Computed values

Calculations on the reaction CO2* → CO* + O* on Si-terminated CoSi2(111) precovered with 3.6 CO per nm² (lateral cell area: 1.12 nm²) with rev-vdW-DF2 (remark: not checked against measurements) yield a ΔE_rxn (species adsorbed separately) of 0.58 eV. With PBE0-D3(BJ)/SMD//B3LYP-D4, we obtain for the aqueous cleavage of the Si-N bond of Si(SiH3)(NH2)2-NHSiH3 (a cluster model of silicon-rich nitride) by HF (3 additional explicit H₂O, etchant at 1 mol L⁻¹, associative reaction path) (remark: this method missed its lab check; the change with temperature is unreliable; probably overstates the barrier, as another protonated group would leave first; ωB97M-V's Si-N barriers are far below those from measured etch rates) a log10 of the pseudo-first-order Eyring rate constant per bond in s⁻¹ at 80 °C and 1 mol/L etchant of 2.0. Calculations on the Ru(10-10) slab with a single P-for-Ru substitution at 0.7 Å depth (optimized geometry has P off its nominal site) with BEEF-vdW on rescaled rev-vdW-DF2 geometries (remark: the same calculation in rev-vdW-DF2 missed its lab check on pure metals) yield a reaction energy of P-for-Ru substitution by PH3 gas, with 3/2 H2(g) and solid Ru as by-products of -1.29 eV and an E_seg (vs. equivalent site 4.6 Å deep, negative when this site is preferred) of -1.70 eV. Calculations on one Ne atom in hydrogenated amorphous silicon carbonitride (SiCN:H) with 39% H (modelled as Si36N22C28H54) (at one cell's bottleneck, centred 2.17 Å from the nearest atom of the undisturbed glass, closest contact Ne to H 2.28 Å, at the transition state) with r²SCAN+rVV10 (remark: the glass is a bond-switching model) yield a rigid-host harmonic ω_max of the guest of 140 cm⁻¹ and a 2nd highest guest harmonic frequency in the frozen-host approximation of 100 cm⁻¹. With PBEsol, we obtain for Hf0.5Zr0.5O2 (Pbcn, SG 60) (stress-free, Hf16Zr16O64 SQS supercell, one configuration) (remark: not checked against measurements) a relative energy with respect to the ferroelectric Pca2_1 phase of 85.5 meV per formula unit. With PBEsol on HSE06 geometries, we obtain for Al on Ga's site with added H (charge +1; 6.1 Å into the amorphous InGaZnO4 from the interface; nearest its centre are Al at 1.2 Å, H at 1.2 Å and O at 1.4 Å) in a stack of amorphous HfO2 film on amorphous InGaZnO4 (remark: atoms' shifts narrowly missed their lab check; one small model of the interface) a defect-induced initial-state Ga 2p core-level shift for one atom 3.1 Å from the defect center of 0.20 eV, a defect-induced initial-state In 3d core-level shift for one atom 3.2 Å from the defect center of 0.25 eV, a defect-induced initial-state In 3d core-level shift for one atom 3.5 Å from the defect center of 0.54 eV, a defect-induced initial-state O 1s core-level shift for one atom 3.6 Å from the defect center of 0.19 eV, a defect-induced initial-state Zn 2p core-level shift for one atom 3.6 Å from the defect center of 0.50 eV and a defect-induced initial-state Zn 2p core-level shift for one atom 3.7 Å from the defect center of 0.19 eV. Calculations on H2* → 2 H* on PF3-precovered Rh(111) (3.0 PF3/nm²) (lateral cell area: 1.01 nm²) with rev-vdW-DF2 (remark: not checked against measurements; it may split as it lands) yield a ΔE_rxn (species adsorbed separately) of -0.55 eV. Calculations on the reaction Si-H + H2 → Si-H + H2 of one molecule with one Si-H bond in hydrogenated amorphous silicon carbide (SiC:H) with 42% H (modelled as Si40C44H60) (at one 1.5 Å bond picked for a low product, with the attacked Si bonded to 1 H and 3 C, and the leaving H to 1 Si) with transition-state theory on r²SCAN+rVV10 (remark: not checked against measurements; the glass is a bond-switching model; other bonds change too; no tunnelling or back reaction) yield a log₁₀ A (pre-exponential factor A in s⁻¹, with zero-point correction, 25 °C) of 11.1, a log10 of the reaction rate constant k in s⁻¹ at 400 °C, starting from the molecular precursor state beside the bond of -9.6, a common logarithm of the rate per bond in s⁻¹ at sorption equilibrium with 1 bar of gas at 400 °C of -13.3, a log₁₀ A (pre-exponential factor A in s⁻¹, with zero-point correction, 400 °C) of 10.8, a log10 of the reaction rate constant k in s⁻¹ at 900 °C, starting from the molecular precursor state beside the bond of -1.1 and a common logarithm of the rate per bond in s⁻¹ at sorption equilibrium with 1 bar of gas at 900 °C of -4.7. With harmonic transition-state theory on rev-vdW-DF2, we obtain for the reaction CHCHCHCHCCH* → CHCHCH* + CHCCH* on Si-terminated PtSi(011) (axes b < a < c) (remark: this method missed its lab check on barriers) a log10 kf(200 °C) in s⁻¹ of -1.7, a log10 kf(300 °C) in s⁻¹ of 0.9, a log10 kf(400 °C) in s⁻¹ of 2.8 and a log10 of the reverse rate constant in s⁻¹ at 300 °C, per site at unit coverages of 1.1. Calculations on C at an interstitial site in monoclinic ZrO2 (P2_1/c) (charge -1, spin 1/2, about C1 symmetry, nucleus: Zr with 7 O at 2.05 to 2.34 Å and 1 C at 2.47 Å, 2.47 Å from the atom with the most spin) with HSE06 (remark: this charge is never the stable one; the isotropic part is numerically unsure by about 3 MHz; the isotropic part lacks core polarization) yield an isotropic ⁹¹Zr HFCC of 8.48 MHz. Calculations on MeCHO adsorbed on amorphous SiO2 with 4.1 F per nm² (molecular adsorbate, areal density 0.69 nm⁻²) with r²SCAN+rVV10 (remark: one small patch, and a learned potential made the glass; the surface is metastable, as it has a lower form; at best metastable, as a reacted form is lower in r2SCAN+rVV10) yield a Bader charge on the adsorbate (net, positive for electron loss) of 0.01 e and an adsorbate-induced shift of the vacuum level of -0.29 eV. Calculations on tetrakis(dimethylamido)hafnium adsorbed on a full inhibitor layer of butanethiol (bound by BuSH + OH* → C4H9S* + H2O; 3.3 per nm²) on amorphous HfO2 surface with an OH density of 6.7 nm⁻² (slab cell with a surface area of 1.19 nm²) with transition-state theory on rev-vdW-DF2//r²SCAN+rVV10 (remark: not checked against measurements; one patch of a glass that a learned potential made; with estimated vibrations) yield an Arrhenius parameter Ea of molecular desorption at 250 °C of 0.65 eV, a log10(k_des/s⁻¹) for molecular desorption at 150 °C of 11.3 and a log10(k_des/s⁻¹) for molecular desorption at 250 °C of 12.8. Calculations on Cl at the Σ3 (110) twist grain boundary in bcc Mo (1.19 solute atoms per nm²) with r²SCAN (remark: this method missed its lab check) yield a strongest-binding-site segregation energy, relative to the most stable site in bulk Mo (negative if bound) of -0.61 eV. Calculations on gaseous Ru(CO)2 (name: dicarbonylruthenium) with ωB97M-V//ωB97X-D3(BJ) yield a Ru 4d character of the vertically ionized orbital of 81 %, a Ru 5s character of the vertically ionized orbital of 14 % and a r_rms (ionized orbital, vertical ionization) of 1.3 angstrom. With r²SCAN, we obtain for a Zn atom (bonded to 3 O; 3.58 Å from the defect) at interstitial H (charge -1; as a hydroxyl; nearest metals Ga at 2.5 Å, Ga at 2.7 Å, In at 2.7 Å, Ga at 3.3 Å and Zn at 3.3 Å) in underdense amorphous InGaZnO4 of density 5.24 g/cm³ (remark: not checked against measurements; a learned potential made the glass; metals trap two of the electrons, and in HSE06 such forms are almost never as stable as charge +1; includes a lasting rearrangement of the glass; without the cell's charged background, about 0.2 eV higher per unit of positive charge; with the core hole its sign may differ) an initial-state Zn 1s core-level binding energy shift relative to the Zn average in the defect-free film of 0.63 eV and an initial-state contribution to the Zn 1s binding energy shift, referenced to the same atom with no defect present of -0.16 eV. Calculations on gaseous VCl3I (name: trichloroiodovanadium) with binary-encounter-Bethe (BEB) theory on Hartree-Fock orbitals with an ωB97M-V threshold (remark: not checked against measurements; its ionization threshold is unsure; Hartree-Fock's electronic state may differ from DFT's) yield a maximum of the total ionization cross section σ_ion(E) for electron collisions of 16.4 Å² and an electron kinetic energy at the ionisation cross-section peak (E_peak) of 68 eV.